With r2SCAN shifted to the HSE06 gap, we obtain for ZnAu2F8 (space group P4/mcc, no. 124) a threshold energy for direct absorption of 1 per micrometer of 4.32 eV, a calculated absorption onset energy minus bandgap of 0.58 eV, a threshold energy for direct absorption of 10 per micrometer of 5.95 eV, a direct optical absorption coefficient α at λ = 589 nm of 0.00 per μm and a limiting efficiency of a 0.5-micrometre-thick solar cell based on the direct absorption spectrum of 0.0 %. With r2SCAN shifted to the HSE06 gap, we obtain for Sr3OS2 (space group C2/c, no. 15) a threshold energy for direct absorption of 1 per micrometer of 3.98 eV, a calculated absorption onset energy minus bandgap of 0.36 eV, a threshold energy for direct absorption of 10 per micrometer of 4.34 eV, a direct optical absorption coefficient α at λ = 589 nm of 0.00 per μm and a limiting efficiency of a 0.5-micrometre-thick solar cell based on the direct absorption spectrum of 0.0 %.